{"compound": "orthorhombic Nb2GeS", "space_group": "No. 44", "method": "PBE", "remark": "doubtful", "density of states within about 0.2 eV of the Fermi level [states/eV per atom]": 0.202}
{"compound": "hexagonal MoHfN2(11-20)", "space_group": "No. 187", "system": "7.3 Å film", "method": "LDA", "density of states within about 0.2 eV of the Fermi level [states/eV per atom]": 0.438}
{"compound": "orthorhombic Ta2PdSe5", "space_group": "No. 63", "system": "two-dimensional crystal, 2 layers", "method": "optB88-vdW", "density of states within about 0.2 eV of the Fermi level [states/eV per atom]": 0.190}
{"compound": "monoclinic WVSi4", "space_group": "No. 12", "method": "PBE", "density of states within about 0.2 eV of the Fermi level [states/eV per atom]": 0.335}
{"compound": "tetragonal Cu2As(100)", "space_group": "No. 129", "system": "9.6 Å film", "method": "PBE", "density of states within about 0.2 eV of the Fermi level [states/eV per atom]": 0.326}
{"compound": "D023 ZrAl3", "space_group": "I4/mmm", "system": "(100) surface, 6.0 Å film", "method": "PBE", "density of states within about 0.2 eV of the Fermi level [states/eV per atom]": 0.713}
{"compound": "orthorhombic Mo2W(001)", "space_group": "No. 69", "system": "6.7 Å film", "method": "PBEsol", "density of states within about 0.2 eV of the Fermi level [states/eV per atom]": 0.959}
{"compound": "tetragonal CoFeTaSc", "space_group": "No. 99", "method": "r2SCAN", "density of states within about 0.2 eV of the Fermi level [states/eV per atom]": 0.452, "mean Fermi velocity [10⁵ m/s]": 4.040, "spin polarisation near the Fermi level [%]": 60.63, "largest spin moment on one atom [μB]": 1.248}
{"compound": "NbWSi4", "system": "film, in (001) orientation,, about 12 Å thick, with Ge for the outermost Si", "method": "WC", "density of states within about 0.2 eV of the Fermi level [states/eV per atom]": 0.477}
{"compound": "tetragonal AgTi(110)", "space_group": "No. 129", "system": "8.0 Å film", "method": "r2SCAN", "density of states within about 0.2 eV of the Fermi level [states/eV per atom]": 1.083}
{"compound": "RuNiGe2", "space_group": "P21/m", "system": "(001) surface, 6.3 Å film", "method": "PBEsol", "density of states within about 0.2 eV of the Fermi level [states/eV per atom]": 0.517}
{"compound": "orthorhombic PtIrGeSi(100)", "space_group": "No. 31", "system": "7.2 Å film", "method": "optB88-vdW", "density of states within about 0.2 eV of the Fermi level [states/eV per atom]": 0.531}
{"compound": "bcc Fe(111)", "space_group": "No. 229", "system": "10.5 Å film", "method": "PBE", "density of states within about 0.2 eV of the Fermi level [states/eV per atom]": 1.159, "spin polarisation near the Fermi level [%]": 24.22, "largest spin moment on one atom [μB]": 2.677}
{"compound": "C54 TiSi2(100)", "system": "4.7 Å film", "method": "LDA", "density of states within about 0.2 eV of the Fermi level [states/eV per atom]": 0.625}
{"compound": "Cu3Au-type Zn3Ti(111)", "system": "17.8 Å film", "method": "PBEsol", "density of states within about 0.2 eV of the Fermi level [states/eV per atom]": 0.764}
{"compound": "orthorhombic TaTi", "space_group": "No. 65", "method": "PBEsol", "density of states within about 0.2 eV of the Fermi level [states/eV per atom]": 1.721, "mean Fermi velocity [10⁵ m/s]": 3.653}
{"compound": "trigonal TiWN2(10-10)", "space_group": "No. 164", "system": "9.9 Å film", "method": "PBEsol", "density of states within about 0.2 eV of the Fermi level [states/eV per atom]": 0.373}
{"compound": "Zr2Se3Te", "space_group": "Cm", "system": "sheet, 2 layers", "method": "PBE", "remark": "doubtful", "density of states within about 0.2 eV of the Fermi level [states/eV per atom]": 0.137}
{"compound": "Pb", "system": "film, in (0001) orientation,, about 12 Å thick", "method": "PBEsol", "density of states within about 0.2 eV of the Fermi level [states/eV per atom]": 0.516}
{"compound": "tetragonal Ga2Sc2Mg(100)", "space_group": "No. 127", "system": "10.8 Å film", "method": "r2SCAN+rVV10", "density of states within about 0.2 eV of the Fermi level [states/eV per atom]": 0.823}
{"compound": "L11 CuNi(11-20)", "system": "3.7 Å film", "method": "PBEsol", "density of states within about 0.2 eV of the Fermi level [states/eV per atom]": 1.647}
{"compound": "rhombohedral CuCo", "space_group": "No. 166", "method": "PBEsol", "density of states within about 0.2 eV of the Fermi level [states/eV per atom]": 0.971, "mean Fermi velocity [10⁵ m/s]": 3.471, "spin polarisation near the Fermi level [%]": -64.62, "largest spin moment on one atom [μB]": 1.645}
{"compound": "SnGe", "space_group": "R-3m", "method": "LDA", "remark": "doubtful", "density of states within about 0.2 eV of the Fermi level [states/eV per atom]": 0.052}
{"compound": "Ru", "system": "film, in (10-10) orientation,, about 7 Å thick", "method": "PBEsol", "density of states within about 0.2 eV of the Fermi level [states/eV per atom]": 1.429}